DFT results

Q: What does r²SCAN+rVV10 give for MgIn2Te4 (R-3m)?
A: The exfoliation energy is 18.6 meV/Å² and the exfoliation energy without the dispersion term is 3.85 meV/Å².

Task: estimate the HSE06 with spin-orbit coupling result for Cs2SiS3 (C2/m).
Answer: computed band gap 4.0 eV